formula, symmetry, theory, result
hexagonal TiMnC, P-62m, r²SCAN, worst-axis ρ_0λ 53.4 ×10⁻¹⁶ Ω m²
tetragonal LaPd6Al, P4/mmm, r²SCAN, worst-axis ρ_0λ 24.8 ×10⁻¹⁶ Ω m²
monoclinic Y6GeSi2S3, C2/m, r²SCAN, worst-axis ρ_0λ 65.1 ×10⁻¹⁶ Ω m²
orthorhombic Ti2Ir5Pt, Pbam, r²SCAN, worst-axis ρ_0λ 15.2 ×10⁻¹⁶ Ω m²
orthorhombic Mn2FePt5, Cmmm, r²SCAN, worst-axis ρ_0λ 19.7 ×10⁻¹⁶ Ω m²; charge-current spin polarization P_j 23 %
tetragonal YPt2GaGe, P4/nmm, r²SCAN, worst-axis ρ_0λ 25.8 ×10⁻¹⁶ Ω m²
monoclinic SrSb3Se6, P2_1/m, r2SCAN+rVV10, worst-axis ρ_0λ 234 ×10⁻¹⁶ Ω m²
CoNi5Pt2, I4/mmm, r²SCAN, worst-axis ρ_0λ 8.17 ×10⁻¹⁶ Ω m²; charge-current spin polarization P_j 35 %
monoclinic VCo2Pt8, C2/m, r²SCAN, worst-axis ρ_0λ 15.1 ×10⁻¹⁶ Ω m²; charge-current spin polarization P_j -11 %
orthorhombic BaYAuSi3, Fmmm, r²SCAN, worst-axis ρ_0λ 32.9 ×10⁻¹⁶ Ω m²
monoclinic MnNi3, C2/m, r²SCAN, worst-axis ρ_0λ 12.9 ×10⁻¹⁶ Ω m²; charge-current spin polarization P_j 58 %
orthorhombic ordered YIn0.25Ga0.75, Pmm2, r²SCAN, worst-axis ρ_0λ 40.1 ×10⁻¹⁶ Ω m²; charge-current spin polarization P_j 33 %
orthorhombic MoMnB3, Cmcm, r²SCAN, worst-axis ρ_0λ 20.1 ×10⁻¹⁶ Ω m²; charge-current spin polarization P_j -9 %
tetragonal Mn2Fe3Ge, I4_1/amd, r²SCAN, worst-axis ρ_0λ 23.0 ×10⁻¹⁶ Ω m²
tetragonal Hf4PdAg, P4/mmm, r²SCAN, worst-axis ρ_0λ 36.3 ×10⁻¹⁶ Ω m²
Nb4ZnC2Sb, P-6m2, r²SCAN, worst-axis ρ_0λ 23.5 ×10⁻¹⁶ Ω m²